reaction RuO4* → RuO3* + O* on Al-terminated RuAl(100) precovered with 2.8 CH3CH(CH2)CH3 per nm², in-plane cell area 1.07 nm²; r2SCAN+rVV10//rev-vdW-DF2 (remark: the same calculation in rev-vdW-DF2 missed its lab check on clean surfaces' barriers; the barrier may be too high, as the path starts above the reactants' lowest state; no saddle, and the path may rise further); E_max of the proposed path vs. gas-phase reactant -7.26 eV
BBr3* → BBr2* + Br* on Mo(321); optB88-vdW//rev-vdW-DF2 (remark: the same calculation in rev-vdW-DF2 missed its lab check; no saddle, as the path falls straight to the products; a reactant or product has no intact minimum; further bonds break past the saddle); E_max of the proposed path vs. gas-phase reactant -2.94 eV
RuO4* → RuO3* + O* on Ru(0001) precovered with 5.9 O/nm², in-plane cell area 1.02 nm²; rev-vdW-DF2 (remark: this method missed its lab check on clean surfaces' barriers; no saddle was found on the path); E_max of the proposed path vs. gas-phase reactant -3.45 eV
reaction Al(CH3CH(CH2)CH3)2(Cp)* → Al(CH3CH(CH2)CH3)2* + (Cp)* on Al-terminated θ-CuAl2(001); RPBE//rev-vdW-DF2 (remark: an earlier saddle may be higher; no saddle was found on the path; the top lies below the separated reactants or products); E_max of the proposed path vs. gas-phase reactant 0.44 eV
WO2Br2* → WOBr2* + O* on W(110); RPBE//rev-vdW-DF2 (remark: the barrier may be far too high, as the path may not begin at the reactant's lowest pose; no saddle, as the path falls straight to the products; further bonds break past the saddle); E_max of the proposed path vs. gas-phase reactant -2.31 eV
SiH2(CH3)2* → SiH(CH3)2* + H* on Ir(111); RPBE//rev-vdW-DF2 (remark: it probably has a faster way to split; no saddle, as the path falls straight to the products; a reactant or product has no intact minimum); E_max of the proposed path vs. gas-phase reactant 0.27 eV
reaction SiH2I2* → SiHI2* + H* on Si-terminated ZrSi2(021) (axes c < a < b); RPBE//rev-vdW-DF2 (remark: no saddle, as the path falls straight to the products; further bonds break past the saddle); E_max of the proposed path vs. gas-phase reactant 0.42 eV
O2_ad → 2 O_ad step on the Si-terminated (112) slab of tetragonal WSi2; rev-vdW-DF2 (remark: this method missed its lab check; it probably has a faster way to split; no saddle, as the path falls straight to the products; a reactant or product has no intact minimum); E_max of the proposed path vs. gas-phase reactant -2.93 eV
splitting of chemisorbed SiI2 into adsorbed SiI and an iodine adatom on Si-terminated NiSi2(111); rev-vdW-DF2 (remark: this method missed its lab check; no saddle, as the path falls straight to the products; a reactant or product has no intact minimum); E_max of the proposed path vs. gas-phase reactant -2.13 eV
SiCl3I* → SiCl3* + I* on the Sc/Si-terminated ScSi(010) surface (lattice constants c < a < b); rev-vdW-DF2 (remark: this method missed its lab check; it probably has a faster way to split; no saddle, as the path falls straight to the products; a reactant or product has no intact minimum); E_max of the proposed path vs. gas-phase reactant -3.36 eV
O2* ⟶ 2 O* on CoSi2(111) with Si termination; r2SCAN+rVV10//rev-vdW-DF2 (remark: the same calculation in rev-vdW-DF2 missed its lab check; it probably has a faster way to split; no saddle, as the path falls straight to the products; a reactant or product has no intact minimum); E_max of the proposed path vs. gas-phase reactant -2.06 eV
the reaction RhCp(CO)2* → Rh(CO)2* + (Cp)* on Rh(211); rev-vdW-DF2 (remark: this method missed its lab check; it probably has a faster way to split; no saddle was found on the path); E_max of the proposed path vs. gas-phase reactant -4.49 eV
HBr* → Br* + H* on N/Ti-terminated TiN(100); r2SCAN+rVV10//rev-vdW-DF2 (remark: the same calculation in rev-vdW-DF2 missed its lab check; no saddle was found on the path; a reactant or product has no intact minimum); E_max of the proposed path vs. gas-phase reactant -0.35 eV
the reaction Si2H6* → SiH3SiH2* + H* on Si-terminated Mo5Si3(110); RPBE//rev-vdW-DF2 (remark: it probably has a faster way to split; no saddle, as the path falls straight to the products; a reactant or product has no intact minimum); E_max of the proposed path vs. gas-phase reactant -0.44 eV
elementary step I2* → 2 I* on RhAl(110) with mixed Al/Rh termination; optB88-vdW//rev-vdW-DF2 (remark: the same calculation in rev-vdW-DF2 missed its lab check; no saddle, as the path falls straight to the products; a reactant or product has no intact minimum); E_max of the proposed path vs. gas-phase reactant -2.99 eV
I2* → 2 I* on Co(0001); optB88-vdW//rev-vdW-DF2 (remark: the same calculation in rev-vdW-DF2 missed its lab check; no saddle, as the path falls straight to the products; a reactant or product has no intact minimum); E_max of the proposed path vs. gas-phase reactant -1.46 eV
elementary step I2* → 2 I* on Al3Sc(111) with mixed Al/Sc termination; RPBE//rev-vdW-DF2 (remark: no saddle, as the path falls straight to the products; a reactant or product has no intact minimum); E_max of the proposed path vs. gas-phase reactant -1.17 eV
the reaction Al(CH3)2I* → Al(CH3)2* + I* on Al-terminated Al3Ti(110); RPBE//rev-vdW-DF2 (remark: no saddle, as the path falls straight to the products; further bonds break past the saddle; the top lies below the separated reactants or products); E_max of the proposed path vs. gas-phase reactant -0.41 eV